| Compound | Symmetry | Method | Remark | ΔH_mix relative to Sr₄SSe₃ (Cmmm) and Sr₄STe₃ (Cmmm) [meV atom⁻¹] |
|---|---|---|---|---|
| S₂SeSr₈Te₅ | Immm | HSEsol | doubtful: it includes the strain energy of another functional's geometry | 22.73 |